First-principles data

Compound & Symmetry & Case & Functional & Remark & Result \\
\hline
pyrochlore calcium pyrotantalate & - & - & vdW-DF2 & - & Poisson's ratio (Hill) 0.230; isotropic aggregate VP 6.676 km s⁻¹; speed of sound (shear waves, polycrystal) 3.954 km s⁻¹; Debye temperature derived from elastic moduli 544.4 K \\
NbSiSe & P4/nmm, #129 & -0.8% biaxial strain in the (001) plane & rev-vdW-DF2 & - & cell volume per atom 18.2 Å^3/atom \\
Cu4In2SnSb & Pm, #6 & - & DFT-r2SCAN & - & lattice constant a 5.224 Å; lattice constant b 4.122 Å; c-axis lattice parameter 6.690 Å; ρ_calc 8.349 g/cm³; average distance from each atom to its closest neighbor 2.599 Å; β angle of the conventional unit cell 90.23 degrees \\
Cs4HgP2 & R-3m, #166 & - & PET-OMAD-S (machine-learned potential) & - & formation energy per atom -0.39 eV per atom \\
Zr4HfCrN6 & C2/m, #12 & - & PET-OMat-S (machine-learned potential) & - & bulk modulus B0 157 GPa \\
AlSCl & P21/m & - & PBEsol+D3 & - & Voigt–Reuss–Hill shear modulus 12.85 GPa; Hill-averaged Young's modulus 32.54 GPa; Poisson's ratio (Hill) 0.266 \\
Ba2ScFeO6 & Fm-3m, #225 & - & PBEsol+DMFT & - & maximum PM-phase persistent d-shell moment 2.918 Bohr magnetons; largest unscreened (instantaneous) d-shell local moment 3.178 Bohr magnetons \\
HfC12 & Fm-3m, #225 & - & DFT-r2SCAN & - & formation energy per atom 2.26 eV per atom \\
C4H8N10S8 & P-1, #2 & - & rVV10 & - & bulk modulus B0 21 GPa \\
Ba2MgSb2 & P-3m1, #164 & - & HSE12 & doubtful: the k-points may have missed a band edge, or a crossing of bands & calculated lowest direct bandgap 0.154 eV \\
YFeC2 & P4/nmm, #129 & on the lattice of LuFeC2 & DFT-PBEsol & - & net magnetization 0.18 μB/atom \\
Pb2ZrTiO6 & Fm-3m & - & r²SCAN+rVV10 & - & formation energy per atom -2.72 eV per atom \\
BaPdMnGa & R3m & - & DFT-r2SCAN & - & elastic constant C12 43.36 GPa; elastic constant C13 17.00 GPa; elastic constant C33 74.19 GPa; elastic constant C44 7.39 GPa; largest on-site spin moment 4.075 Bohr magnetons; Poisson's ratio (Hill) 0.321 \\
Y5N & R-3m, #166 & -2.25% uniaxial strain along [1-100] & DFT-HSE06 & - & calculated electronic band gap 0.00 eV \\
CaPbY4O8 & F-43m, #216 & - & HSE06+BSE & - & refractive index at λ = 589 nm from the Bethe–Salpeter equation 2.180 \\
Au5Pd2Zn & I4/mmm, #139 & - & DFT-r2SCAN & - & electronic DOS in a window of about ±0.2 eV centered on the Fermi energy 0.342 states/eV per atom \\
AsSe & Cmc21 & at 4.5 GPa & rev-vdW-DF2 & - & electronic DOS in a window of about ±0.4 eV centered on the Fermi energy 0.384 states/eV per atom \\
IrAlO4 & I41md, #109 & at 5 GPa & DFT-PBEsol & - & spectral reflectance at 589 nm 24.01 %; refractive index at a wavelength of 589 nm 2.270; optical extinction coefficient at a wavelength of 589 nm 1.121; refractive index at a wavelength of 193 nm 2.408; optical extinction coefficient at a wavelength of 193 nm 0.883 \\
PtAgF6 & R-3 & started as P-1 & SevenNet-l3i5 (machine-learned potential) & - & energy per atom referenced to the R-3 structure 0.00 meV per atom \\
Mn3Co4Pb & P4/mmm, #123 & on the lattice of Mn3Co4Ge & SOGGA & - & electronic DOS in a window of about ±0.2 eV centered on the Fermi energy 0.644 states/eV per atom; near-EF spin polarization 90.14 %; largest on-site spin moment 2.911 Bohr magnetons \\
RhNiSi3Ge & Cm & - & DFT-r2SCAN & doubtful: the average over energy may be far from the value at the Fermi level itself, and can even change the other way & electronic DOS in a window of about ±0.4 eV centered on the Fermi energy 0.232 states/eV per atom \\
CuAu-ordered copper indium disulfide & - & -0.5% uniaxial strain along [110] & MS2 & - & energy difference ΔE with respect to the unstrained lattice 0.083 meV per atom; applied uniaxial stress (σ > 0 for tension) -0.201 GPa \\
GeSiO3 & Pm-3m, #221 & - & mBJ & - & optical absorption threshold at 10 per micron 4.137 eV; spectral reflectance at 589 nm 17.42 %; refractive index at a wavelength of 589 nm 2.433; optical extinction coefficient at a wavelength of 589 nm 0.000; refractive index at a wavelength of 193 nm 2.378; optical extinction coefficient at a wavelength of 193 nm 1.593 \\
ordered In0.6Ga0.4N & C2/m, #12 & on the lattice of In3Al2N5 & DFT-r2SCAN & - & average distance from each atom to its closest neighbor 2.156 Å; average Ga-site bond length (6 nearest neighbors) 2.156 Å \\
Li2NbVTe4 & P-6m2 & - & DFT-r2SCAN & without LO-TO splitting & maximum zone-center phonon frequency (no LO-TO splitting) 339 1/cm \\
TaAu6Ag & C2/m, #12 & - & SevenNet-l3i5 (machine-learned potential) & without LO-TO splitting & maximum zone-center phonon frequency (no LO-TO splitting) 141 1/cm \\
Pd2BiTe & P-6m2, #187 & +1.2% uniaxial strain along [1-100] & DFT-HSE06 & - & cell volume per atom 21.9 Å^3/atom \\
C4H20Cl6Ir2O6 & P-1, #2 & -3% uniaxial strain along [100] & HSE06+D3 & - & calculated lowest direct bandgap 3.765 eV; energy difference ΔE with respect to the unstrained lattice 1.017 meV per atom; applied uniaxial stress (σ > 0 for tension) -0.824 GPa \\
Hg7Cu & I4/mmm, #139 & - & DFT-r2SCAN & doubtful: it relaxed to a cell whose proportions differ from the given one's by over 8%; without LO-TO splitting & maximum zone-center phonon frequency (no LO-TO splitting) 88 1/cm \\
Cu6Hf2TaAs6 & P-31m, #162 & +1.5% biaxial strain in the (11-20) plane & optPBE-vdW & - & electronic DOS in a window of about ±0.4 eV centered on the Fermi energy 0.389 states/eV per atom; energy difference ΔE with respect to the unstrained lattice 3.299 meV per atom; direction-averaged in-plane stress σip (positive for tension) 2.151 GPa \\
Pb2Zn2SeTe3 & P-4m2, #115 & on the lattice of Cd2Zn2SeTe3 & DFT-r2SCAN & - & median energy of optical transitions 3.723 eV \\
BiCrF6 & R-3 & - & DFT-HSE06 & doubtful: two programs disagree under PBEsol & lattice constant a 5.622 Å \\